Computed values

Task: estimate the r²SCAN+rVV10 result for the band of the N-H stretch of hydrogen-bonded NH2 bonded to two Si (the lower in wavenumber of 2 such; one mode per cell) at the reacting site after the step N-H* + MoF6 → N-MoF5* + HF on β-Si3N4(0001) with surface densities of 6.0 nm⁻² for NH2 and 6.0 nm⁻² for NH (supercell cross-section 1.5 nm²) (remark: the product may have lower forms).
Answer: mean bond distance of the stretching bonds 1.049 Å, longitudinal interatomic force constant (Cartesian IFC) of the bond 28.6 eV/Å² and H-bond contact distance between H and N 1.95 Å

Q: What does DFT-PBEsol give for the band of the symmetric N-H stretch of NH2 bonded to Si (3 modes per cell) at the reacting site before the step N-H* + SiMe3(NMe2) → N-SiMe3* + HNMe2 on fully passivated Si(100)-2×1 with one NH2 on each dimer atom along one side of the row and one H on each along the other (supercell cross-section 1.2 nm²)?
A: The mean bond distance of the stretching bonds is 1.024 Å.

Task: estimate the r²SCAN+rVV10 result for the band of the C-H stretch of CH3 bonded to N (the highest in wavenumber of 3 such; 3 modes per cell) at the reacting site after the step N-H* + Hf(NMe2)4 → N-Hf(NMe2)3* + HNMe2 on AlN(10-10) passivated with one NH2 group on every outermost Al and one H atom on every outermost N (supercell cross-section 0.9 nm²) (remark: the product may have lower forms).
Answer: mean bond distance of the stretching bonds 1.092 Å

Q: What does r²SCAN+rVV10 give for the band of the free N-H stretch of weakly hydrogen-bonded NH2 bonded to Hf and Si (one mode per cell) at the reacting site after the step N-H* + Hf(NEtMe)4 → N-Hf(NEtMe)3* + HNEtMe on α-cristobalite SiO2(101) slab bearing 4.9 NH2 per square nanometer of surface (supercell cross-section 1.6 nm²) (remark: one of several forms of this termination; the product may have lower forms)?
A: The mean bond distance of the stretching bonds is 1.020 Å and the longitudinal interatomic force constant (Cartesian IFC) of the bond is 38.6 eV/Å².

Q: What does DFT-PBEsol give for the band of the O-H stretch of OH bonded to two Al (the lower in wavenumber of 2 such; one mode per cell) at the reacting site before the step O-H* + SiH3(NSi2H6) → O-SiH3* + disilazane on α-Al2O3(0001) (hydroxylated, bridging OH: 15.3 nm⁻²) (supercell cross-section 1.4 nm²)?
A: The mean bond distance of the stretching bonds is 0.973 Å.

Task: estimate the rev-vdW-DF2 result for the band of the Ge-O stretch of OH bonded to Ge and Hf (one mode per cell) at the reacting site after the step O-H* + HfCl4 → O-HfCl3* + HCl on fully passivated Ge(100)-2×1 with one OH on each dimer atom along one side of the row and one H on each along the other (supercell cross-section 1.3 nm²) (remark: the product may have lower forms).
Answer: mean bond distance of the stretching bonds 1.939 Å

Task: estimate the r²SCAN+rVV10 result for the band of the O-H stretch of hydrogen-bonded OH bonded to two Hf (the lower in wavenumber of 2 such; one mode per cell) on amorphous HfO2 with 6.7 OH per nm² (1.2 nm² cell) (remark: one small patch, and a learned potential made the glass).
Answer: mean bond distance of the stretching bonds 1.026 Å, longitudinal interatomic force constant (Cartesian IFC) of the bond 23.5 eV/Å² and H-bond contact distance between H and O 1.45 Å

Q: What does rev-vdW-DF2 give for the band of the O-H stretch of hydrogen-bonded OH bonded to two Zr (3 modes per cell) on hydroxylated (-111) facet of monoclinic ZrO2 holding 2.3 H2O molecules per nm² alongside 2.3 terminal and 2.3 bridging OH groups per nm² (supercell cross-section 1.3 nm²)?
A: The mean bond distance of the stretching bonds is 0.989 Å.

Q: What does rev-vdW-DF2 give for the band of the C-C stretch of CH3 bonded to C (mixed with the rock of CH3 bonded to C; skeletal bend at S bonded to C and three Co; one mode per cell) at the reacting site after the step EtSH → SEt* + H* (EtSH dissociates at a bond to H) on bare (0001)-oriented Co (supercell cross-section 0.8 nm²) (remark: the product may have lower forms)?
A: The mean bond distance of the stretching bonds is 1.516 Å.